When Ti<sub>2</sub>NbP<sub>2</sub>H<sub>2</sub> in No. 166 is calculated with r2SCAN (remark: the magnetic order is undecided), the magnetic moment per atom is 0.08 μ_B/atom. When lithium aluminum fluoride (LiAlF<sub>4</sub>) in No. 216 is calculated with r2SCAN, the magnetic moment per atom is 0.00 μ_B/atom. When hafnium tin nitride (HfSnN<sub>2</sub>) in No. 129 is calculated with HSE06, the magnetic moment per atom is 0.00 μ_B/atom. When Th<sub>3</sub>GeC in No. 221 is calculated with r2SCAN, the magnetic moment per atom is 0.00 μ_B/atom. We ran r2SCAN+rVV10 on YSnAs2 in P4/mmm and found that its magnetic moment per atom is 0.00 μ_B/atom. We ran PBEsol on cesium sodium lithium chloride (CsNaLi<sub>3</sub>Cl<sub>5</sub>) in No. 6 and found that its magnetic moment per atom is 0.00 μ_B/atom. When Ba2AgBi in Fm-3m is calculated with r2SCAN, the magnetic moment per atom is 0.00 μ_B/atom. When L12 ZrRh<sub>3</sub> in No. 221 is calculated with r2SCAN, the magnetic moment per atom is 0.00 μ_B/atom. We ran r2SCAN on intermetallic Lu<sub>3</sub>Ir in No. 62 and found that its magnetic moment per atom is 0.00 μ_B/atom. When CdI2-type GeS<sub>2</sub> is calculated with r2SCAN+D4, the magnetic moment per atom is 0.00 μ_B/atom. We ran r2SCAN on SnPd2Ho in Fm-3m, No. 225 (remark: 4f moments left out) and found that its magnetic moment per atom is 0.00 μ_B/atom. When Cu<sub>2</sub>GeS<sub>4</sub> in No. 164 is calculated with PBEsol, the magnetic moment per atom is 0.00 μ_B/atom. When mercury platinum oxide (Hg<sub>2</sub>Pt<sub>3</sub>O<sub>8</sub>) in No. 166 is calculated with r2SCAN, the magnetic moment per atom is 0.00 μ_B/atom. When CsSnCl3 in P63/mmc is calculated with r2SCAN+rVV10, the magnetic moment per atom is 0.00 μ_B/atom. When barium molybdenum nitride (BaMo<sub>2</sub>N<sub>4</sub>) in No. 190 is calculated with r2SCAN, the magnetic moment per atom is 0.00 μ_B/atom. When potassium manganese antimonide (KMnSb) in No. 129 is calculated with r2SCAN, the magnetic moment per atom is 0.00 μ_B/atom. We ran r2SCAN+rVV10 on cesium scandium tin selenide (CsScSnSe<sub>4</sub>) in No. 51 and found that its magnetic moment per atom is 0.00 μ_B/atom. When ZnPt(CN)<sub>4</sub> in No. 132 is calculated with r2SCAN, the magnetic moment per atom is 0.00 μ_B/atom. We ran r2SCAN+rVV10 on lutetium telluride (LuTe<sub>2</sub>) in No. 129 and found that its magnetic moment per atom is 0.00 μ_B/atom. When strontium bismuth niobium oxide (Sr<sub>2</sub>BiNbO<sub>6</sub>) in No. 14 is calculated with r2SCAN, the magnetic moment per atom is 0.00 μ_B/atom. We ran r2SCAN on β-Si<sub>3</sub>N<sub>4</sub> in No. 176 and found that its magnetic moment per atom is 0.00 μ_B/atom. We ran r2SCAN on TiTa7 in I4/mmm and found that its magnetic moment per atom is 0.00 μ_B/atom. When LiLu2CuTe4 in P21/m is calculated with r2SCAN+rVV10, the magnetic moment per atom is 0.00 μ_B/atom. When Na2NiF5 in P4/m is calculated with r2SCAN+U, the magnetic moment per atom is 0.00 μ_B/atom.